TiIrSi (space group No. 62) was studied in DFT (r2SCAN), where its magnetic moment per atom equals 0.00 μB per atom.

Pb8Te (space group R-3m) was studied in DFT (r2SCAN), where its magnetic moment per atom equals 0.00 μB per atom.

Ga<sub>4</sub>V<sub>2</sub>O<sub>9</sub> (space group No. 165) was studied in hybrid DFT (HSE06), where its magnetic moment per atom equals 0.00 μB per atom.

Within r2SCAN+U+rVV10, CuC5H6O4·H2O (space group P21/c) (remark: the magnetic order is undecided) is found to have a magnetic moment per atom of 0.05 μB per atom.